Computed values

triclinic TiTeSe₄O₁₂ (space group P1̄, triclinic) by PBEsol => ΔHf -1.23 eV/atom
tetragonal copper(I) tetraiodomercurate(II) (Cu₂HgI₄) (space group P4̄2m, tetragonal), Ga_Hg defect, substituted fraction x = 1/4 by PBEsol => ΔE_sub 0.21 eV
(110)-oriented tetragonal CaMgY₂ surface (space group P4/mmm, tetragonal), 5.3 Å thin film by r2SCAN+SOC => theoretical band-gap energy 0.00 eV
trigonal ordered Hf₀.₅Ti₀.₅S₀.₅Se₁.₅ (space group P3m1, trigonal), As_Se defect (site 6 of 6), substituted fraction x = 1/18 by r2SCAN+D3(BJ)+SOC => DOS near EF (about ±0.4 eV) 0.295 states/eV per atom
rhombohedral NiPbF₆ (space group R3̄, rhombohedral) by r2SCAN => length of lattice vector a 5.105 Å, c-axis length 14.20 Å [experimental value: a = 5.21, c = 14 Å (LiSbF6 type, 298 K)]
(010)-oriented monoclinic SrCa₅Se₆ surface (space group C2/m, monoclinic), 6.3 Å thin film by PET-OMat-S+D3(BJ) (machine-learned potential) => γ_surf 1.10 J m⁻²
ZrMnGe, slab model of the (001) surface, ~14 Å thick, indexed on the ordered crystal's axes, outermost Zr replaced by Hf by r2SCAN (remark: doubtful) => vacuum work function 3.33 eV
MoNiB₂, slab model of the (001) surface, ~13 Å thick, indexed on the ordered crystal's axes, outermost Ni replaced by Co by HSE06 (remark: doubtful) => vacuum work function 4.35 eV
rhombohedral Ti₂Cr₂C₃N (space group R3̄m, rhombohedral), V_Ti[0] defect, 32-atom supercell by r2SCAN => DOS near EF (about ±0.4 eV) 0.367 states/eV per atom, spin polarisation of the electronic states near the Fermi level 39.44 %, net magnetic moment of the simulation cell (spin only) 12.16 Bohr magnetons, largest atomic spin magnetic moment 1.855 Bohr magnetons
Fe3Co3Ni (space group I4mm), (110) surface, 5.2 Å film by PBEsol => vacuum work function 4.74 eV
orthorhombic KTl₂Br₃ (space group Immm, orthorhombic) by r2SCAN+SOC (remark: doubtful) => electron band mass 0.67 mₑ
(112̄0)-oriented trigonal ordered Rb₀.₅K₂.₅P surface (space group P3m1, trigonal), 14.1 Å thin film by HSE06 => electron affinity (EA) 1.94 eV